GGA-PBEsol run on CoNiSi4 (space group P4/mmm), (101) surface, 6.2 Å film finished: γ_surf = 1.50 J/m2
LDA+SOC run on dhcp Pd (space group P63/mmc), (0001) surface, 4.5 Å film finished: calculated band-gap energy = 0.00 eV; vs observed: bulk Pd (Fm-3m): band gap 0 eV (a metal, no gap)